DFT results

1. Si(110), with one H on each top Si atom, reaction Si-H* + SiCl4 → Si-Cl* + SiHCl3, 1.25 nm² cell: ωB97M-V//r2SCAN+rVV10 with a CCSD(T) cluster correction (remark: r2SCAN+rVV10 missed its lab check on barriers) ΔE‡ relative to the separated reactants 1.83 eV
2. hydrogenated amorphous silicon carbonitride (a-SiCN:H, 39 at.% H, Si36N22C28H54 cell), reaction Si-H + H2S → Si-SH + H2 of one molecule with one Si-H bond, at one 1.49 Å bond picked as typical, with the attacked Si bonded to H at 1.49, N at 1.74, N at 1.75 and C at 1.88 Å, and the leaving H to 1 Si: r2SCAN+rVV10 (remark: barely checked against measurements; the glass is a bond-switching model; probably about 0.2 eV too low, to judge by coupled cluster on molecules) transition-state energy relative to the gas-phase molecule and pristine glass 1.89 eV, activation energy Ea from the lowest-energy pre-reaction state at the bond 2.14 eV
3. amorphous HfO2 with 6.7 OH per nm², reaction O-H* + MoCl5 → O-MoCl4* + HCl at a full inhibitor layer of ethanol (bound by EtOH + OH* → C2H5O* + H2O; 5.9 per nm²), 1.19 nm² cell: rev-vdW-DF2//r2SCAN+rVV10 (remark: not checked against measurements; from a constrained structure, not a true saddle; one patch of a glass that a learned potential made) ΔE‡ relative to the separated reactants 0.55 eV, activation barrier from the adsorbed state 1.17 eV, change in transition-state energy due to the inhibitor (inhibited − uninhibited, most favorable site on each) 2.18 eV
4. a-Si3N4 with an areal density of 4.3 per nm² for NH2 and 4.3 per nm² for NH, reaction N-H* + SiH2I2 → N-SiH2I* + HI, lateral cell area: 1.16 nm²: r2SCAN+rVV10 (remark: this method missed its lab check on barriers; its edge-sharing tetrahedra may be unusually reactive; one patch of a glass that a learned potential made; the slab has a lower form) ΔE‡ relative to the separated reactants -0.60 eV
5. clean ruthenium (0001) surface, reaction [C4H9S]* + Hf(NEtMe)4 → NEtMe* + [C4H9S]Hf(NEtMe)3 (Hf(NEtMe)4 = tetrakis(ethylmethylamido)hafnium) at a full inhibitor layer of butanethiol (bound by BuSH → C4H9S* + ½ H2; 5.7 per nm²), less one molecule per cell,, lateral cell area: 1.57 nm²: r2SCAN+rVV10 (remark: not checked against measurements; from a constrained structure, not a true saddle) ΔE‡ relative to the separated reactants 5.14 eV, activation barrier from the adsorbed state 5.88 eV
6. clean copper (111) surface, reaction Hf(OtBu)4 → Hf(OtBu)3* + OtBu* (Hf(OtBu)4 = tetrakis(tert-butoxo)hafnium) at a full inhibitor layer of butylphosphonic acid (bound by BuPO3H2 → PC4H10O3* + ½ H2; 5.4 per nm²), lateral cell area: 1.48 nm²: r2SCAN+rVV10 (remark: not checked against measurements; a structure isn't fully relaxed; a surface atom is drawn up, over an unknown barrier; from a constrained structure, not a true saddle; its electronic state is in doubt) ΔE‡ relative to the separated reactants 3.92 eV, activation barrier from the adsorbed state 4.56 eV, change in transition-state energy due to the inhibitor (inhibited − uninhibited, most favorable site on each) 4.96 eV
7. amorphous Al2O3 with 7.2 OH/nm², reaction O-[C6H15Si]* + MoCl5 → O-MoCl4* + [C6H15Si]Cl at a full inhibitor layer of butyl(dimethylamino)dimethylsilane (bound by SiMe2(nBu)(NMe2) + H* → SiC6H15* + C2H7N; 2.7 per nm²), less one molecule per cell,, lateral cell area: 1.11 nm²: optB88-vdW//r2SCAN+rVV10 (remark: not checked against measurements; from a constrained structure, not a true saddle; one patch of a glass that a learned potential made; the reference layer relaxed to a lower form; the slab has a lower form; the true top may be higher) ΔE‡ relative to the separated reactants 0.72 eV, activation barrier from the adsorbed state 2.00 eV
8. OSG (SiCOH) with two methyl groups per three Si atoms (modeled as Si27C18O45H54), reaction Si-O + H2S → Si-SH + H-O of one molecule with one Si-O bond, one bond chosen as representative, 1.62 Å long, coordination 4 O at the attacked Si and 2 Si at the leaving O, angle at that O 139°: r2SCAN on r2SCAN+rVV10 geometries (remark: barely checked against measurements; the glass is a bond-switching model; probably about 0.2 eV too low, to judge by coupled cluster on molecules) transition-state energy relative to the gas-phase molecule and pristine glass 2.14 eV, activation energy Ea from the lowest-energy pre-reaction state at the bond 2.26 eV
9. bare TiN(100), reaction MoCl5 → MoCl4* + Cl* at a full inhibitor layer of butanethiol (bound by BuSH → C4H9S* + ½ H2; 5.6 per nm²), less one molecule per cell,, 1.78 nm² cell: optB88-vdW//r2SCAN+rVV10 (remark: not checked against measurements; other bonds change too; the inhibitors move aside, over an unknown barrier; the reference layer relaxed to a lower form; the top may be a constrained point on the way into the layer) ΔE‡ relative to the separated reactants 0.19 eV, change in transition-state energy due to the inhibitor (inhibited − uninhibited, most favorable site on each) 5.26 eV
10. borosilicate glass with four B to 15 Si (modelled as Si30B8O72), reaction B-O + NH3 → B-NH2 + H-O of one molecule with one B-O bond, mean over 3 typical bonds: r2SCAN on r2SCAN+rVV10 geometries (remark: barely checked against measurements; the glass is a bond-switching model; probably about 0.2 eV too low, to judge by coupled cluster on molecules) transition-state energy relative to the gas-phase molecule and pristine glass 1.00 eV
11. methylated amorphous SiO2 (a model of SiOCH), with 2.8 Si-CH3 and 1.4 OH per nm², reaction [C4H7O2]* + Ru(EtCp)2 → EtCp* + [C4H7O2]Ru(EtCp) (Ru(EtCp)2 = bis(ethylcyclopentadienyl)ruthenium) at a full inhibitor layer of butanoic acid (bound by nPrCOOH + OH* → C4H7O2* + H2O; 0.7 per nm²), 1.45 nm² cell: ωB97M-V//r2SCAN+rVV10 (remark: not checked against measurements; a higher saddle may lie on the way; from a constrained structure, not a true saddle; one patch of a glass that a learned potential made; the slab may have a lower form) ΔE‡ relative to the separated reactants 2.45 eV, activation barrier from the adsorbed state 3.24 eV
12. clean platinum (111) surface, reaction MoF6 → MoF5* + F*, lateral cell area: 1.07 nm²: r2SCAN+rVV10 (remark: this method missed its lab check on barriers; a higher saddle may lie on the way; its electronic state is in doubt) ΔE‡ relative to the separated reactants 0.24 eV
13. amorphous TiO2 with 4.1 OH/nm², reaction [C6H6N]* + TiCl4 → Cl* + [C6H6N]TiCl3 at a full inhibitor layer of aniline (bound by aniline + OH* → C6H6N* + H2O; 2.7 per nm²), lateral cell area: 1.46 nm²: optB88-vdW//r2SCAN+rVV10 (remark: not checked against measurements; a lower path may exist; from a constrained structure, not a true saddle; one patch of a glass that a learned potential made; the products lie above the transition state; the top may be a constrained point on the way into the layer) ΔE‡ relative to the separated reactants -0.76 eV
14. clean tungsten (110) surface, reaction Mo(NMe2)4 → Mo(NMe2)3* + NMe2* (Mo(NMe2)4 = tetrakis(dimethylamido)molybdenum) at a full inhibitor layer of bis(dimethylamino)dimethylsilane (bound by SiMe2(NMe2)2 → SiC4H12N* + C2H6N*; 1.3 per nm²), lateral cell area: 1.48 nm²: r2SCAN+rVV10 (remark: not checked against measurements; the inhibitors move aside, over an unknown barrier) ΔE‡ relative to the separated reactants 1.69 eV, activation barrier from the adsorbed state 2.36 eV, change in transition-state energy due to the inhibitor (inhibited − uninhibited, most favorable site on each) 6.50 eV
15. amorphous Hf2Si2O5N2 network, reaction Si-O + HF → Si-F + H-O of one molecule with one Si-O bond, at one 1.64 Å bond picked for a low transition state and for a low product, with the attacked Si bonded to 3 O and 1 N, and the leaving O to 1 Si and 2 Hf at angles of 90° and 138° to the bond: r2SCAN on r2SCAN+rVV10 geometries (remark: barely checked against measurements; a learned potential made the glass; other bonds change too; probably about 0.2 eV too low, to judge by coupled cluster on molecules; the search is unsure in glasses with a metal; the attacked bond doesn't fully break) transition-state energy relative to the gas-phase molecule and pristine glass -0.30 eV, activation energy Ea from the lowest-energy pre-reaction state at the bond 0.13 eV
16. amorphous Ta2O5 with 4.7 OH/nm², reaction Ru(tmm)(CO)3 → Ru(tmm)(CO)2* + CO (Ru(tmm)(CO)3 = tricarbonyl(trimethylenemethane)ruthenium) at a full inhibitor layer of trimethoxy(propyl)silane (bound by Si(nPr)(OMe)3 + H* → SiC5H13O2* + CH4O; 1.6 per nm²), lateral cell area: 1.27 nm²: rev-vdW-DF2//r2SCAN+rVV10 (remark: not checked against measurements; an unconfirmed saddle; one patch of a glass that a learned potential made; the slab has a lower form) ΔE‡ relative to the separated reactants 1.10 eV, activation barrier from the adsorbed state 1.71 eV, change in transition-state energy due to the inhibitor (inhibited − uninhibited, most favorable site on each) 0.21 eV